PBEsol run on YB6 (Pm-3m, cubic), substitutional Ir impurity at the Y site, on 1 of 4 sublattice sites finished: density of states within about 0.4 eV of the Fermi energy = 0.139 states/eV per atom
optB86b-vdW run on MgSc2TaN4 (P2/m, monoclinic) finished: density of states within about 0.4 eV of the Fermi energy = 0.158 states/eV per atom